Computed values

compound, theory, remark, result
a-FeGeB (atomic ratio Fe:Ge:B = 64:11:25), r2SCAN, a learned potential made the glass; this method failed its lab check, κL(300 K) 0.78 W/m·K
non-crystalline SiC0.786 (ρ = 2.342 g/cm³), r2SCAN+rVV10, a learned potential made the glass, P -8.3 GPa